O(2×1)/Mo(110) with threefold-hollow adsorption at θ_O = 0.5, surface Mo atom (bonded to O and 10 Mo, and to Cl of the adsorbate; 1.1 Å below the adsorbate-free surface's top heavy atom) beside intact adsorbed SiMe3Cl, adsorbed at an areal density of 0.89/nm²; r2SCAN+rVV10 (remark: at best metastable, as a reacted form is lower); bond length Mo-O: 2.06 Å; shortest bond length Mo-Mo: 2.60 Å; longest bond length Mo-Mo: 3.21 Å; bond length Mo-Cl (to the adsorbate): 2.82 Å